{"compound": "the reaction N(CH3)2* + NH3* → HN(CH3)2* + NH2* on Mo(110)", "method": "RPBE//rev-vdW-DF2", "activation energy E_a (reference: reactants adsorbed separately) [eV]": 0.73}
{"compound": "step MoBr4* + Si* → MoBr3* + SiBr* on Mo3Si(110) with Si termination", "method": "optB88-vdW//rev-vdW-DF2", "remark": "the same calculation in rev-vdW-DF2 missed its lab check; the saddle has no imaginary mode on a rigid slab; the barrier may be too low, as DFT didn't follow the whole path", "activation energy E_a (reference: reactants adsorbed separately) [eV]": 0.45}
{"compound": "surface reaction CH2ICHO(ads) + O(ads) → CH2ICO(ads) + OH(ads) on Ru(0001)", "method": "rev-vdW-DF2", "remark": "this method missed its lab check; only an estimate, as no saddle converged; a reactant or product has no intact minimum", "activation energy E_a (reference: reactants adsorbed separately) [eV]": 1.00}
{"compound": "reaction Ti(N(CH3)2)2Cl2* + Al(N(CH3)2)2* → Al(N(CH3)2)2Cl* + Ti(N(CH3)2)2Cl* on Al-terminated Al3Ti(110)", "method": "optB88-vdW//rev-vdW-DF2", "remark": "the same calculation in rev-vdW-DF2 missed its lab check", "activation energy E_a (reference: reactants adsorbed separately) [eV]": 0.89}
{"compound": "surface reaction Ru(CH3CH(CH2)CH3)Cl3(ads) + H(ads) → RuCl3(ads) + CH3CH(CH3)CH3(ads) on aluminum-terminated RuAl(100)", "method": "optB88-vdW//rev-vdW-DF2", "remark": "the same calculation in rev-vdW-DF2 missed its lab check; a lower minimum lies just before the saddle", "activation energy E_a (reference: reactants adsorbed separately) [eV]": 0.41}
{"compound": "NbF5* + SiH3* -> NbF4* + SiH3F* on Si-terminated NbSi2 (10-12)", "method": "rev-vdW-DF2", "remark": "this method missed its lab check; the saddle is only one stage's, and another may be higher; a lower path, on which other bonds change too, may exist; DFT didn't follow the whole path", "activation energy E_a (reference: reactants adsorbed separately) [eV]": 0.84}
{"compound": "Langmuir–Hinshelwood reaction SiH4* + F* → SiH3* + HF* on the Si termination of PtSi(011) (axis convention b < a < c)", "method": "r2SCAN+rVV10//rev-vdW-DF2", "remark": "the same calculation in rev-vdW-DF2 missed its lab check", "activation energy E_a (reference: reactants adsorbed separately) [eV]": 1.88}
{"compound": "reaction TaH(CH3)3Cl* + H* → Ta(CH3)3Cl* + H2* on Al-terminated Al3Ta(110)", "method": "r2SCAN+rVV10//rev-vdW-DF2", "remark": "the same calculation in rev-vdW-DF2 missed its lab check; the saddle is only one stage's, and another may be higher; DFT didn't follow the whole path", "activation energy E_a (reference: reactants adsorbed separately) [eV]": 0.94}
{"compound": "surface reaction MoCl5_ads + Si_ads → MoCl4_ads + SiCl_ads on Si-terminated tetragonal MoSi2(112)", "method": "optB88-vdW//rev-vdW-DF2", "remark": "the same calculation in rev-vdW-DF2 missed its lab check; the surface itself rearranges; a lower path, on which other bonds change too, may exist; further bonds break past the saddle", "activation energy E_a (reference: reactants adsorbed separately) [eV]": 0.75}
{"compound": "reaction Rh(C2H4)2(Cp)* + H* → Rh(C2H4)2* + CpH* on Rh(111)", "method": "r2SCAN+rVV10//rev-vdW-DF2", "remark": "the same calculation in rev-vdW-DF2 missed its lab check; only an estimate, as no saddle converged; the slab's lower magnetic state isn't used", "activation energy E_a (reference: reactants adsorbed separately) [eV]": 1.00}
{"compound": "conversion of adsorbed Si2H6 and adsorbed chlorine into adsorbed SiH3SiH2 and adsorbed HCl on Ni/Si-terminated NiSi(111)", "method": "rev-vdW-DF2", "remark": "this method missed its lab check", "activation energy E_a (reference: reactants adsorbed separately) [eV]": 1.23}
{"compound": "the reaction Ta(NH)Cl4* + H* → Ta(NH)Cl3* + HCl* on N-terminated ε-TaN(10-11)", "method": "r2SCAN+rVV10//rev-vdW-DF2", "remark": "the same calculation in rev-vdW-DF2 missed its lab check; a bond is so stretched that an adsorbate may be little more than its pieces; the barrier may be far too high, as the path may not begin at the reactant's lowest pose; only an estimate, as no saddle converged; a reactant or product has no intact minimum", "activation energy E_a (reference: reactants adsorbed separately) [eV]": 2.56}
{"compound": "surface reaction CH3N(CH3)CH2C(CH3)O(ads) + O(ads) → CH3N(CH3)CH2C(CH2)O(ads) + OH(ads) on Cu(111)", "method": "rev-vdW-DF2", "remark": "this method missed its lab check; a lower minimum lies just before the saddle", "activation energy E_a (reference: reactants adsorbed separately) [eV]": 0.15}
{"compound": "surface reaction CH3C(CH2)N(ads) + O(ads) → CH3C(CH)N(ads) + OH(ads) on Co(0001)", "method": "r2SCAN+rVV10//rev-vdW-DF2", "remark": "the same calculation in rev-vdW-DF2 missed its lab check", "activation energy E_a (reference: reactants adsorbed separately) [eV]": 1.07}
{"compound": "reaction Ir(MeCp)(chd)* + O* → Ir(cyclo[C(CH2)CHCHCHCH])(chd)* + OH* on Ir(211)", "system": "chd: 1,3-cyclohexadiene", "method": "r2SCAN+rVV10//rev-vdW-DF2", "remark": "the same calculation in rev-vdW-DF2 missed its lab check", "activation energy E_a (reference: reactants adsorbed separately) [eV]": 2.28}
{"compound": "*Al(N(CH3)2)3 + *RhCl(PF3)2 → *Al(N(CH3)2)3Cl + *Rh(PF3)2 step over the Al–Rh-terminated RhAl (110) facet", "method": "RPBE//rev-vdW-DF2", "remark": "the saddle is only one stage's, and another may be higher; a much lower path may exist; DFT didn't follow the whole path", "activation energy E_a (reference: reactants adsorbed separately) [eV]": 2.74}
{"compound": "the reaction Sc(CH3)Br2* + H* → ScBr2* + CH4* on Al/Sc-terminated Al3Sc(111)", "method": "RPBE//rev-vdW-DF2", "remark": "the saddle is only one stage's, and another may be higher; DFT didn't follow the whole path", "activation energy E_a (reference: reactants adsorbed separately) [eV]": 0.74}
{"compound": "reaction of adsorbed AlH3Cl with adsorbed WO2Cl to form adsorbed WHO2Cl and AlH2Cl on W(110)", "method": "r2SCAN+rVV10//rev-vdW-DF2", "remark": "the same calculation in rev-vdW-DF2 missed its lab check", "activation energy E_a (reference: reactants adsorbed separately) [eV]": 0.60}
{"compound": "the reaction Ni(CH2CHCH2)(Cp)* + H* → Ni(CH2CHCH2)* + CpH* on Si-terminated NiSi2(111)", "method": "optB88-vdW//rev-vdW-DF2", "remark": "the same calculation in rev-vdW-DF2 missed its lab check; the path may rise further; only an estimate, as no saddle converged", "activation energy E_a (reference: reactants adsorbed separately) [eV]": 0.95}
{"compound": "reaction TiCl4* + SiH3* → TiCl3* + SiH3Cl* on the Si-terminated C54-TiSi2(111) surface", "method": "rev-vdW-DF2", "remark": "this method missed its lab check; further bonds break past the saddle", "activation energy E_a (reference: reactants adsorbed separately) [eV]": 0.40}
{"compound": "reaction Co(CH2CHCH2)(CO)3* + H* → Co(CO)3* + CH3CHCH2* on Si-terminated CoSi2(111)", "method": "rev-vdW-DF2", "remark": "this method missed its lab check; an adsorbed state has a lower form, perhaps behind a barrier; the path may rise further; a lower path, on which other bonds change too, may exist; only an estimate, as no saddle converged", "activation energy E_a (reference: reactants adsorbed separately) [eV]": 0.93}
{"compound": "the reaction MoO2Cl2* + H* → MoO2Cl* + HCl* on Mo/N-terminated β-Mo2N(001)", "method": "RPBE//rev-vdW-DF2", "remark": "probably too high; only an estimate, as no saddle converged", "activation energy E_a (reference: reactants adsorbed separately) [eV]": 2.24}
{"compound": "H2O* + O* → 2 OH* on the Al/Ni-terminated NiAl(110) surface", "method": "optB88-vdW//rev-vdW-DF2", "remark": "the same calculation in rev-vdW-DF2 missed its lab check", "activation energy E_a (reference: reactants adsorbed separately) [eV]": 0.27}
{"compound": "the reaction SiCl* + H* → HCl* + Si* on Si-terminated IrSi(011) (axes b < a < c)", "method": "r2SCAN+rVV10//rev-vdW-DF2", "remark": "the same calculation in rev-vdW-DF2 missed its lab check", "activation energy E_a (reference: reactants adsorbed separately) [eV]": 1.78}
{"compound": "reaction Al(CH3CH(CH2)CH3)3Cl* + Cu* → Al(CH3CH(CH2)CH3)2Cl* + Cu(CH3CH(CH2)CH3)* on Al-terminated θ-CuAl2(001)", "method": "RPBE//rev-vdW-DF2", "remark": "the surface itself rearranges; the saddle is only one stage's, and another may be higher; DFT didn't follow the whole path; the saddle is mainly another motion than the bond's breaking", "activation energy E_a (reference: reactants adsorbed separately) [eV]": 0.33}
{"compound": "the reaction Ir(C2H4)2(Cp)* + H* → Ir(C2H4)2* + CpH* on Al/Ir-terminated IrAl(110)", "method": "RPBE//rev-vdW-DF2", "remark": "DFT didn't follow the whole path", "activation energy E_a (reference: reactants adsorbed separately) [eV]": 1.72}
{"compound": "surface step NH* + O* → OH* + N* over Co/Si-terminated CoSi(100)", "method": "optB88-vdW//rev-vdW-DF2", "remark": "the same calculation in rev-vdW-DF2 missed its lab check", "activation energy E_a (reference: reactants adsorbed separately) [eV]": 1.09}